Simulation summary

When an I41md TaAs(101)/P63mc GaN(10-10) Schottky contact, coincidence cell 2 is calculated with r²SCAN+rVV10 with HSE06 band edges (remark: this method failed a lab check: a barrier's change between two metals on one substrate), the electron barrier is 0.942 eV and the hole barrier is 2.26 eV. When TiTa3W4 (space group Im-3m) is calculated with r²SCAN, the magnetic moment is 0.0 μB per atom. When a Cmcm InVO4(010)/P63/mmc WS2(0001) heterostructure is calculated with r²SCAN+rVV10 with HSE06 band edges, the valence offset (film less substrate) is -4.08 eV and the conduction offset (film less substrate) is -0.939 eV. When Fm-3m PbF2(111) on a F-43m GaAs(111)B substrate, coincidence cell 2 is calculated with r²SCAN+rVV10, the work of separation is 0.463 J/m², the shortest distance across is 1.91 Å and the interface dipole is -0.658 eV. When an Im-3m Na(100)/Fm-3m MgO(100) Schottky contact is calculated with r²SCAN+rVV10 with HSE06 band edges (remark: this method failed a lab check: a barrier's change between two metals on one substrate), the electron barrier is 2.22 eV and the hole barrier is 4.47 eV. When F-43m ZnSe(100) on a Fm-3m BaO(100) substrate is calculated with r²SCAN+rVV10, the work of separation is 1.11 J/m², the shortest distance across is 1.94 Å and the interface dipole is 2.61 eV. We ran r²SCAN+rVV10 on Fm-3m AgBr(100) on an I4/mmm Ba2ZrO4(001) substrate and found that its work of separation is 0.906 J/m², its shortest distance across is 2.35 Å and its interface dipole is 3.01 eV. When NaTa0.25Sb0.75O3/PbTi0.5Ge0.5O3 on NdGaO3(001) is calculated with a dielectric-dependent hybrid + spin-orbit coupling, the hole barrier from the first layer into the second is -1.84 eV, the theoretical first layer's gap is 4.58 eV and the theoretical second layer's gap is 3.32 eV. When MgHf2Ti2Hg4B4 (space group P-3m1) is calculated with PBEsol, the bulk modulus is 126 GPa. We ran r²SCAN on KZr2N3 (space group P-3m1) and found that its density is 5.12 g/cm³, its energy above competing phases is -128 meV/atom and its cohesive energy is 5.98 eV/atom. When W(110)/MgTiO3(10−14) (ilmenite type) is calculated with r²SCAN+rVV10 (remark: this method failed a lab check: a work of adhesion's change between two substrates), the work of separation is 1.54 J/m², the work of adhesion (at most twice the metal's surface energy) is 1.54 J/m² and the contact angle is 127 degrees. We ran r²SCAN+rVV10 with HSE06 band edges on a Pnma GeS(100)/R3m InGaZnO4(11-20) heterostructure and found that its valence offset (film less substrate) is 2.03 eV and its conduction offset (film less substrate) is 0.731 eV. When Fm-3m Co2FeAl(100) on a Fm-3m CaS(100) substrate is calculated with r²SCAN+rVV10, the shortest distance across is 2.49 Å and the interface dipole is 1.51 eV. We ran r²SCAN+rVV10 with HSE06 band edges on a F-43m GaN(100)/Fm-3m NaF(100) heterostructure and found that its valence offset (film less substrate) is 5.37 eV and its conduction offset (film less substrate) is -0.465 eV. We ran r²SCAN+rVV10 on Fm-3m Ir(111) on P21/c MoO2(100), fit 3 and found that its work of separation is 2.50 J/m², its shortest distance across is 2.02 Å and its contact potential is 1.23 eV. When a Fm-3m KBr(100)/Pnma GeSe(100) heterostructure is calculated with r²SCAN+rVV10 with HSE06 band edges, the valence offset (film less substrate) is -2.05 eV and the conduction offset (film less substrate) is 2.13 eV.